Task: estimate the result of a mean-field microkinetic model on optB88-vdW//rev-vdW-DF2 (worse than guessing on published processes) for ZrBr$_{4}$/SiH$_{4}$/H$_{2}$ thermal ALD of ZrSi$_{2}$ on the Si-terminated ZrSi$_{2}$(021) surface (axes c < a < b) (doses: 10 Pa for 2 s then 100 Pa for 10 s then 100 Pa for 10 s, with 5 s purges) (remark: this model missed its lab check; some by-products' volatility is assumed; self-limited growth).
Answer: net Si growth per cycle (400 °C) 0.86 atoms/nm² and net Zr growth per cycle (400 °C) 0.43 atoms/nm²